DFT results

1. La2Ti2O7 in P21: r²SCAN bulk modulus K 145 GPa
2. AgNb3S6 (silver niobium sulfide) in P63/mcm, #193: r²SCAN bulk modulus K 62 GPa
3. Ga2TiO5 (gallium titanium oxide) in Pnma, #62: r²SCAN bulk modulus K 196 GPa
4. marcasite-type OsAs2: r2SCAN+rVV10 bulk modulus K 186 GPa
5. Ni2V4MoO15 (nickel vanadium molybdenum oxide) in C2/m, #12: r2SCAN+U+rVV10 bulk modulus K 91 GPa
6. Co2HfGe (cobalt hafnium germanide) in Fm-3m, #225: r²SCAN bulk modulus K 190 GPa
7. CdSc2Te4 (cadmium scandium telluride) in Fd-3m, #227: r2SCAN+rVV10 bulk modulus K 51 GPa
8. NdCoSi in P4/nmm: r2SCAN+rVV10 bulk modulus K 75 GPa
9. GdSc22TiTe12S24 in Pm, #6: r2SCAN+rVV10 bulk modulus K 56 GPa
10. W6GaSi in Pmma: r²SCAN bulk modulus K 274 GPa
11. MgIn2Se4 (magnesium indium selenide) in I-4, #82: r2SCAN+rVV10 bulk modulus K 33 GPa
12. Nb2Co12P7 (niobium cobalt phosphide) in P-6, #174: r²SCAN bulk modulus K 241 GPa
13. Pd4Be3Si (palladium beryllium silicide) in Im-3m, #229: r²SCAN bulk modulus K 191 GPa
14. Hf2Be17 in R-3m: r²SCAN bulk modulus K 134 GPa
15. Ca-Ag-Au compound CaAg9Au17 in Imm2, #44: r²SCAN bulk modulus K 125 GPa
16. ordered IrSb1.5As1.5 in R-3, #148: r2SCAN+rVV10 bulk modulus K 128 GPa
17. CoSbS3 in Pnma, #62: r²SCAN bulk modulus K 49 GPa
18. GdZn3N16H32SeCl7 in Pm: r2SCAN+rVV10 bulk modulus K 27 GPa
19. HfRu8Si7 in R3: r²SCAN bulk modulus K 215 GPa
20. MgHfAs2 (magnesium hafnium arsenide) in I41/amd, #141: r²SCAN bulk modulus K 90 GPa
21. Pd2Bi in I4/mmm: r²SCAN bulk modulus K 123 GPa
22. Fe2RhBO6 in P212121, #19: r2SCAN+U bulk modulus K 207 GPa
23. Sc3TaC4 (scandium tantalum carbide) in Pm-3m, #221: r²SCAN bulk modulus K 207 GPa
24. NiGa4N5 in P-4m2: r²SCAN bulk modulus K 195 GPa
25. Ni-Ru-Al compound Ni3Ru2Al6 in I4/mmm, #139: r²SCAN bulk modulus K 183 GPa
26. Sr2CuGa2As3 (strontium copper gallium arsenide) in P-6m2, #187: r2SCAN+rVV10 bulk modulus K 62 GPa
27. Ba2NiTiO6 (barium nickel titanium oxide) in R3m, #160: r²SCAN bulk modulus K 131 GPa
28. ordered Ta1.25Nb0.75O5 in C2/m, #12: r²SCAN bulk modulus K 174 GPa
29. Lu3Cu3AlSi2 (lutetium copper aluminum silicide) in Cmc21, #36: r²SCAN bulk modulus K 101 GPa
30. Sr3Ta4O12F2 in R-3m, #166: r²SCAN bulk modulus K 145 GPa
31. Mg21Ta10N30 (magnesium tantalum nitride) in P-1, #2: r²SCAN bulk modulus K 176 GPa
32. K3TaO4 in Pmn21: r²SCAN bulk modulus K 32 GPa